Computed values

When an O atom (bonded to 2 In and 1 Zn; 2.67 Å from the defect) at interstitial H (charge -1; as a hydroxyl; nearest metals Zn at 2.6 Å, In at 2.7 Å, Ga at 2.7 Å, Zn at 2.8 Å and Ga at 2.9 Å) in amorphous InGaZnO4 of low density (4.75 g/cm³) is calculated with r²SCAN (remark: not checked against measurements; a learned potential made the glass; metals trap two of the electrons, and in HSE06 such forms are almost never as stable as charge +1; includes a lasting rearrangement of the glass; without the cell's charged background, about 0.2 eV higher per unit of positive charge; with the core hole its sign may differ), the initial-state O 1s binding-energy shift (relative to its element's mean in the defect-free film) is -0.52 eV and the initial-state O 1s binding-energy shift (relative to the same atom without the defect) is -0.10 eV.